With PBE0-D3(BJ)//ωB97X-D3(BJ), we obtain for the gas-phase ligand exchange Cu(P(CH3)3)Cp + Al(CH3)3 → Cu(P(CH3)3)(CH3) + Al(CH3)2Cp (remark: not checked against measurements) a ΔH_TS (298 K, singlet, step 1 of 2, vs. separated reactants) of -38.4 kJ mol⁻¹.

With r2SCAN-D4//ωB97X-D3(BJ), we obtain for the gas-phase ligand exchange PtH(CH3)2Cp + AlH3 → PtH2(CH3)Cp + AlH2(CH3) (remark: not checked against measurements) a ΔH_TS (298 K, singlet, step 1 of 2, vs. separated reactants) of 18.9 kJ mol⁻¹.

Calculations on the vapor-phase reaction of Pt(CH2CHCH2)2 with SiH3N(CH3)2 to form Pt(CH2CHCH2)(N(CH3)2) and SiH3CH2CHCH2 with PBE0-D3(BJ)//ωB97X-D3(BJ) (remark: not checked against measurements) yield a ΔH_TS (298 K, singlet, step 1 of 2, vs. separated reactants) of 84.5 kJ mol⁻¹.

With PBE0-D3(BJ)//ωB97X-D3(BJ), we obtain for Ir(hfac)(CO)2(g) + HI(g) → IrI(CO)2(g) + Hhfac(g) (Hhfac: hexafluoroacetylacetone (enol), hfac: hexafluoroacetylacetonate) (remark: the same calculation in ωB97M-V missed its lab check on activation energies; a far lower saddle may exist) a ΔH_TS (298 K, singlet, step 1 of 2, vs. separated reactants) of 17.3 kJ mol⁻¹.